Computed values

Task: estimate the r2SCAN result for monoclinic Pb₆S₂Te₃Se (Cm, No. 8) (remark: doubtful).
Answer: harmonic average of the effective mass of holes over crystal directions 0.151 m₀